An N vacancy (charge +1; 4.0 Å into the amorphous Si3N4 from the interface at the N face (000-1) of Al0.25Ga0.75N; nearest its centre are Si at 1.3 Å, N at 2.1 Å and Si at 2.2 Å) in a stack of Si₃N₄ on polar Al₀.₂₅Ga₀.₇₅N surfaces was studied in PBEsol on HSE06 geometries (remark: atoms' shifts narrowly missed their lab check; one small model of the interface), where its initial-state N 1s BE with the defect minus that without it, for one atom 3.2 Å from the defect center equals 0.62 eV, its initial-state Si 2p BE with the defect minus that without it, for one atom 3.2 Å from the defect center equals 0.30 eV, its initial-state Si 2p BE with the defect minus that without it, for one atom 3.3 Å from the defect center equals 0.31 eV and its initial-state Si 2p BE with the defect minus that without it, for one atom 3.4 Å from the defect center equals 1.05 eV. Within PBEsol on HSE06 geometries, a Si dangling bond (backed by three N) with Sb in place of the Si (charge -2; 6.5 Å into the amorphous Si3N4 from the interface; nearest its centre are Sb at 0.0 Å, N at 2.1 Å and N at 2.2 Å) in a stack of Si₃N₄ with an overlayer of SiO₂ (remark: atoms' shifts narrowly missed their lab check; one small model of the interface; the defect has rebonded away from its first site) is found to have an initial-state N 1s BE with the defect minus that without it, for one atom 2.1 Å from the defect center of -1.14 eV, an initial-state N 1s BE with the defect minus that without it, for one atom 2.2 Å from the defect center of -1.26 eV, an initial-state N 1s BE with the defect minus that without it, for one atom 2.4 Å from the defect center of -2.08 eV, an initial-state Si 2p BE with the defect minus that without it, for one atom 2.6 Å from the defect center of -1.79 eV, an initial-state N 1s BE with the defect minus that without it, for one atom 2.7 Å from the defect center of -0.57 eV and an initial-state Si 2p core-level shift (CLS) in binding energy due to the defect for a single atom at 3.1 Å from its centre (lower in value of 2 inequivalent sites there) of -1.23 eV.